Formula & Symmetry & Functional & Remark & E_form [eV per atom] \\
\hline
Ti3Cu2TeP6O24 & R3 & SCAN & doubtful: it includes the strain energy of another functional's geometry & -2.41 \\
TiZrCaBaO6 & F-43m & DFT-PBEsol & - & -3.27 \\